Calculated properties

With r²SCAN+rVV10, we obtain for C6H12N2O7Te (P-1, triclinic) a mean C Bader volume of 8.9 Å^3, a mean H Bader volume of 3.2 Å^3, a mean O Bader volume of 16.9 Å^3, a mean N Bader volume of 15.3 Å^3 and a mean Te Bader volume of 8.4 Å^3.

Calculations on FrAmBr6 (R-3m, rhombohedral) with r²SCAN+rVV10 yield a mean Fr Bader volume of 41.2 Å^3, a mean Am Bader volume of 18.2 Å^3 and a mean Br Bader volume of 39.3 Å^3.

Calculations on Tm3Pd4Ge4 (Immm, orthorhombic) with r²SCAN yield a mean Tm Bader volume of 15.2 Å^3, a mean Pd Bader volume of 19.1 Å^3 and a mean Ge Bader volume of 19.3 Å^3.

With r²SCAN+rVV10, we obtain for BaAuBi (I4_1md, tetragonal) a mean Ba Bader volume of 29.0 Å^3, a mean Au Bader volume of 32.5 Å^3 and a mean Bi Bader volume of 36.7 Å^3.

With r²SCAN, we obtain for TiTaW3 (Cm, monoclinic) a mean Ti Bader volume of 10.1 Å^3, a mean Ta Bader volume of 15.2 Å^3 and a mean W Bader volume of 18.8 Å^3.

With r²SCAN, we obtain for MgCu2 (Fd-3m) a mean Mg Bader volume of 6.2 Å^3 and a mean Cu Bader volume of 17.9 Å^3.

Calculations on Ca6CuZn (I4/mmm, tetragonal) with r²SCAN yield a mean Ca Bader volume of 28.7 Å^3, a mean Cu Bader volume of 42.5 Å^3 and a mean Zn Bader volume of 46.2 Å^3.

With r²SCAN+rVV10, we obtain for Ba2SbI (R-3m, rhombohedral) a mean Ba Bader volume of 31.5 Å^3, a mean Sb Bader volume of 59.9 Å^3 and a mean I Bader volume of 57.9 Å^3.

Calculations on CrCo2Os (Cmcm) with r²SCAN yield a mean Cr Bader volume of 9.4 Å^3, a mean Co Bader volume of 10.8 Å^3 and a mean Os Bader volume of 16.7 Å^3.

With r²SCAN, we obtain for RbZn(HSeO3)2Cl (P2/c, monoclinic) a mean Rb Bader volume of 26.5 Å^3, a mean Zn Bader volume of 10.4 Å^3, a mean H Bader volume of 1.6 Å^3, a mean Se Bader volume of 16.5 Å^3, a mean Cl Bader volume of 34.2 Å^3 and a mean O Bader volume of 16.1 Å^3.

Calculations on Sc15C19 (P4/mnc, tetragonal) with r²SCAN yield a mean Sc Bader volume of 9.8 Å^3 and a mean C Bader volume of 14.1 Å^3.

Calculations on Rb2NaInBr6 (I4/m, tetragonal) with r²SCAN+rVV10 yield a mean Rb Bader volume of 30.2 Å^3, a mean Na Bader volume of 9.1 Å^3, a mean In Bader volume of 14.9 Å^3 and a mean Br Bader volume of 39.9 Å^3.

Calculations on Sc5Ag (Cm) with r²SCAN yield a mean Sc Bader volume of 20.2 Å^3 and a mean Ag Bader volume of 34.6 Å^3.

With r²SCAN, we obtain for MnNi3Ga (C2/c, monoclinic) a mean Mn Bader volume of 10.4 Å^3, a mean Ni Bader volume of 11.9 Å^3 and a mean Ga Bader volume of 11.9 Å^3.

With r²SCAN, we obtain for Ra2ScAmO6 (Fm-3m, cubic) a mean Ra Bader volume of 25.3 Å^3, a mean Sc Bader volume of 8.5 Å^3, a mean Am Bader volume of 14.0 Å^3 and a mean O Bader volume of 13.8 Å^3.

With r²SCAN, we obtain for ZnMoN2 (P6_3mc, hexagonal) a mean Zn Bader volume of 10.3 Å^3, a mean Mo Bader volume of 10.6 Å^3 and a mean N Bader volume of 10.6 Å^3.

With r²SCAN, we obtain for Sr2CaNi9 (R-3m, rhombohedral) a mean Sr Bader volume of 16.4 Å^3, a mean Ca Bader volume of 12.5 Å^3 and a mean Ni Bader volume of 15.0 Å^3.

Calculations on K2SnSi6O15 (P-1, triclinic) with r²SCAN yield a mean K Bader volume of 20.5 Å^3, a mean Sn Bader volume of 9.6 Å^3, a mean Si Bader volume of 2.7 Å^3 and a mean O Bader volume of 17.1 Å^3.

Calculations on Cd5ZnBr12 (C2/m, monoclinic) with r²SCAN+rVV10 yield a mean Cd Bader volume of 16.8 Å^3, a mean Zn Bader volume of 11.7 Å^3 and a mean Br Bader volume of 34.1 Å^3.

With r²SCAN, we obtain for LaAgSn2 (Cmcm, orthorhombic) a mean La Bader volume of 26.0 Å^3, a mean Ag Bader volume of 22.6 Å^3 and a mean Sn Bader volume of 29.5 Å^3.

Calculations on ScCo2AlC (Cmcm, orthorhombic) with r²SCAN yield a mean Sc Bader volume of 10.4 Å^3, a mean Co Bader volume of 16.5 Å^3, a mean Al Bader volume of 6.7 Å^3 and a mean C Bader volume of 12.5 Å^3.

Calculations on Na2CdCl4 (Pbam, orthorhombic) with r²SCAN yield a mean Na Bader volume of 9.7 Å^3, a mean Cd Bader volume of 15.9 Å^3 and a mean Cl Bader volume of 31.8 Å^3.

Calculations on Sr2SeAt2 (P-3m1, trigonal) with r²SCAN+rVV10 yield a mean Sr Bader volume of 20.3 Å^3, a mean Se Bader volume of 43.7 Å^3 and a mean At Bader volume of 57.6 Å^3.

Calculations on KCeCuCl6 (C2/c, monoclinic) with r²SCAN+rVV10 yield a mean K Bader volume of 21.7 Å^3, a mean Ce Bader volume of 19.1 Å^3, a mean Cu Bader volume of 11.4 Å^3 and a mean Cl Bader volume of 33.6 Å^3.